First-principles data

At the harmonic transition-state theory on rev-vdW-DF2 level, the reaction MoO2I* → MoO2* + I* on Si-terminated tetragonal MoSi2(112) (remark: this method missed its lab check on barriers; the surface itself rearranges) shows a log10 of the forward rate constant in s⁻¹ (200 °C) of 11.6, a log10 of the forward rate constant in s⁻¹ (300 °C) of 11.7, a log10 of the forward rate constant in s⁻¹ (400 °C) of 11.8 and a log10 of the backward rate constant in s⁻¹ (300 °C, per site at unit coverages) of 10.8.
At the harmonic transition-state theory on r2SCAN+rVV10//rev-vdW-DF2 level, breakdown of Al(C2H5)Cl2 already adsorbed on Al/Co-terminated CoAl(110) into AlCl2* and C2H5* (remark: the same calculation in rev-vdW-DF2 missed its lab check on barriers; the slab's lower magnetic state isn't used) shows a log10 of the forward rate constant in s⁻¹ (200 °C) of 10.2, a log10 of the forward rate constant in s⁻¹ (300 °C) of 10.5, a log10 of the forward rate constant in s⁻¹ (400 °C) of 10.7, a log10 of the backward rate constant in s⁻¹ (300 °C, per site at unit coverages) of 5.7 and a log10 of the reaction probability per collision from the gas (300 °C) of 0.0.
At the harmonic transition-state theory on RPBE//rev-vdW-DF2 level, the reaction Al(CH3)2Cl* → Al(CH3)2* + Cl* on Al-terminated γ-TiAl(110) precovered with 8.8 Cl per nm² (1.37 nm² cell) (remark: the surface itself rearranges; the layer rearranges into a lower form than its reference; an adsorbed state may be short-lived; the barrier may be far too high, as the path may not begin at the reactant's lowest pose; counts from the reactant's rearranged layer; the search may have missed a lower arrangement of the layer; may include a further rebuilding of the surface; the layer is metastable; getting through the layer probably has a higher barrier; may be too fast, as any rise to the separated fragments isn't counted; the reactant is unbound in this method, so this means little) shows a log10 of the forward rate constant in s⁻¹ (200 °C) of -17.8, a log10 of the forward rate constant in s⁻¹ (300 °C) of -13.0 and a log10 of the forward rate constant in s⁻¹ (400 °C) of -9.6.
At the harmonic transition-state theory on r2SCAN+rVV10//rev-vdW-DF2 level, Mo(HCl)NCl* dissociation to MoNCl* + HCl* on β-Mo$_2$N(001) (Mo/N termination) (remark: the same calculation in rev-vdW-DF2 missed its lab check on barriers) shows a log10 of the forward rate constant in s⁻¹ (200 °C) of 8.6, a log10 of the forward rate constant in s⁻¹ (300 °C) of 9.2, a log10 of the forward rate constant in s⁻¹ (400 °C) of 9.7 and a log10 of the backward rate constant in s⁻¹ (300 °C, per site at unit coverages) of 7.5.